* trigonal Ca2ZnF6 (space group P-31m): r²SCAN+rVV10 magnetic moment per atom 0.00 μB/atom
* orthorhombic Y2MgIr2 (space group Immm): DFT-r2SCAN magnetic moment per atom 0.00 μB/atom